We ran transition-state theory on r²SCAN+rVV10 on the reaction Hf(NMe2)4 → Hf(NMe2)3* + NMe2* (Hf(NMe2)4 = tetrakis(dimethylamido)hafnium) at a full inhibitor layer of aniline (bound by aniline → C6H6N* + ½ H2; 1.9 per nm²) on bare (0001) face of ruthenium (surface cell area 1.57 nm², p = 10 Pa) (remark: not checked against measurements; from a constrained structure, not a true saddle; with estimated vibrations) and found that its log10 of the first-order pre-exponential factor for reaction of the adsorbed species in s⁻¹ at 250 °C is 13.1 and its log10 of the rate constant from the adsorbed state in s⁻¹ at 250 °C is -1.2.